According to r2SCAN + spin-orbit coupling, electrons in W3MoTe6Se2 in P3m1 (remark: The undoped crystal's own electrons and holes change the coefficient by 10 μV/K or more up to 10¹⁸ per cm³ at 300 K, up to 10¹⁹ at 600 K and up to 10²⁰ at 900 K, and the second set's often at heavier doping and lower temperature too. Those values hang on the gap, and on giving electrons and holes the same relaxation time. r2SCAN usually makes a gap too narrow. HSE06 gives these bands a gap of 0.30 eV) has a thermoelectric power at 600 K and a carrier density of 1e+18 cm⁻³ of -54 uV/K, a thermoelectric power at 600 K and a carrier density of 1e+19 cm⁻³ of -123 uV/K and a thermoelectric power at 600 K and a carrier density of 1e+20 cm⁻³ of -109 uV/K.